Calculated properties

trigonal Ti₂CuAl₉ (P-3m1, no. 164)
functional: DFT (PBEsol)
resistivity at 300 K: 18.4 μΩ cm

ZnSiO3 (R3c)
functional: hybrid DFT (HSE06)
elastic constant C13: 125.5 GPa
elastic constant C33: 415.4 GPa
elastic constant C44: 135.3 GPa
Poisson's ratio (Hill average): 0.253
longitudinal speed of sound in a polycrystal: 9.155 km/s
transverse speed of sound in a polycrystal: 5.265 km/s

monoclinic Cd₃HgSeS₂Te (Cm, no. 8)
functional: DFT (PBEsol)
volume: 27.9 Å³ per atom

monoclinic SnGeSi₈C₂ (Cm, no. 8)
functional: DFT (PBEsol)
density of states within about 0.4 eV of the Fermi level: 0.203 states/eV per atom
shear modulus (Hill average): 41.30 GPa
Young's modulus (Hill average): 107.2 GPa
highest zone-centre vibration of the computed cell: 714.2 cm⁻¹
energy of mixing from GeSi4C and SnSi4C in the P3m1 structure: 7.691 meV/atom
Poisson's ratio (Hill average): 0.297